Simulation summary

Task: estimate the HSE06 on r2SCAN geometries result for an O atom (bonded to 1 In, 1 Ga and 1 Zn; 3.33 Å from the defect) at interstitial H (charge -1; as H on metal; nearest metals Zn at 1.7 Å, Zn at 1.8 Å, Ga at 3.3 Å, In at 3.5 Å and In at 3.6 Å) in underdense amorphous InGaZnO₄ of density 5.24 g/cm³ (remark: such values missed their lab check; a learned potential made the glass; usually not the lowest form at this charge; includes a lasting rearrangement of the glass).
Answer: nuclear quadrupole coupling constant C_Q of ¹⁷O 5.06 MHz